Within r2SCAN+U, the (110) surface of Mn5SiO12 (Cmmm) is found to have a surface energy of 1.48 J/m².
Within DFT-r2SCAN, the (110) surface of Cd3InCr8AsSe3S12 (Pm) (remark: may be polar) is found to have a surface energy of 0.71 J/m².
The (331) surface of Ru2MnAl (Fm-3m) was studied in DFT-r2SCAN, where its surface energy equals 2.96 J/m².
The (001) surface of VRu3Si2 (P4/nmm) was studied in DFT-r2SCAN, where its surface energy equals 1.84 J/m².
The (31-1) surface of LiSi2N3 (Cc) was studied in DFT-r2SCAN, where its surface energy equals 2.37 J/m².
The (2-1-13) surface of Ni12Be5AlSi6 (P3) (spin-restricted) was studied in DFT-r2SCAN, where its surface energy equals 2.10 J/m².
The (112) surface of Co6AlSi (P4/mmm) was studied in DFT-r2SCAN, where its surface energy equals 2.14 J/m².
Within r2SCAN+rVV10, the (110) surface of K3TiMn2P3S (Cm) (remark: may be polar) is found to have a surface energy of 0.65 J/m².
Within DFT-r2SCAN, the (021) surface of Sr2FeRuO6 (C2/m) (remark: may be polar) is found to have a surface energy of 1.33 J/m².
Within DFT-r2SCAN, the (100) surface of LiZn2FeS4 (Pmc21) (remark: perhaps lowered by a distortion) is found to have a surface energy of 0.52 J/m².
The (21-30) surface of ordered Sc0.25In0.75N (P63mc) was studied in DFT-r2SCAN, where its surface energy equals 1.56 J/m².
The (021) surface of CoPd (Cmcm) was studied in DFT-r2SCAN, where its surface energy equals 1.88 J/m².
Within DFT-r2SCAN, the (211) surface of SrBr2 (Pbca) is found to have a surface energy of 0.23 J/m².
The (111) surface of Cs2TlGeTe4 (C2) was studied in DFT-r2SCAN, where its surface energy equals 0.18 J/m².
Within r2SCAN+rVV10, the (21-30) surface of wurtzite MgTe (P63mc) is found to have a surface energy of 0.44 J/m².
Within DFT-r2SCAN, the (31-1) surface of BeSnAsP (Cc) is found to have a surface energy of 0.93 J/m².
The (113) surface of orthorhombic Mn2B (Fddd) was studied in DFT-r2SCAN, where its surface energy equals 2.67 J/m².
The (331) surface of SrMn3O4 (P-43m) was studied in r2SCAN+U (remark: may be polar), where its surface energy equals 0.97 J/m².
Within DFT-r2SCAN, the (10-10) surface of GeSe2S (P3221) is found to have a surface energy of 0.21 J/m².
Within DFT-r2SCAN, the (11-24) surface of LaGaAl (P63/mmc) is found to have a surface energy of 1.17 J/m².
Within r2SCAN+rVV10, the (100) surface of Be2SiC2 (P-4m2) is found to have a surface energy of 2.14 J/m².
The (210) surface of Hf5MnSb2 (I4/mcm) was studied in DFT-r2SCAN, where its surface energy equals 1.50 J/m².
Within DFT-r2SCAN, the (111) surface of cubic Cs2AgInCl6 (remark: may be polar) is found to have a surface energy of 0.39 J/m².
In experiments on Ca2(C2O4)(O2) (R-3c), the surface energy is 0.23 J/m² (experimental). The (11-1) surface of Ca2(C2O4)(O2) (C2/m) was studied in DFT-r2SCAN, where its surface energy equals 0.32 J/m².
Within DFT-r2SCAN, the (103) surface of CuAl2-type Cr2B (spin-restricted) is found to have a surface energy of 3.93 J/m².
Within DFT-r2SCAN, the (010) surface of LuFeSi2 (Cmcm) is found to have a surface energy of 1.43 J/m².
Within DFT-r2SCAN, the (331) surface of η-carbide Nb3Cr3C (spin-restricted) is found to have a surface energy of 3.09 J/m².
Within r2SCAN+rVV10, the (110) surface of Ag2BiIO6 (C2/m) (remark: perhaps lowered by a distortion) is found to have a surface energy of 0.85 J/m².
The (02-1) surface of LiLa3HfTiO9 (P-1) was studied in DFT-r2SCAN, where its surface energy equals 1.17 J/m².
The (210) surface of CsBH4 (F-43m) was studied in DFT-r2SCAN, where its surface energy equals 0.15 J/m².
The (10-11) surface of CaAlIO6 (P312) was studied in DFT-r2SCAN (remark: may be polar), where its surface energy equals 1.34 J/m².
Within r2SCAN+rVV10, the (101) surface of Li3BaCuTe3 (Pmm2) is found to have a surface energy of 0.46 J/m².